optB88-vdW run on Mg2NiAu3 (R-3m) finished: lowest q = 0 optical phonon frequency ν_opt (minus sign if imaginary) = -51.30 cm-1
HSE06 run on Al2Se3 (#148) finished: calculated direct band gap = 2.081 eV; vs expt.: Al2Se3 (wurtzite, P63mc): band gap 3.1 eV (298 K)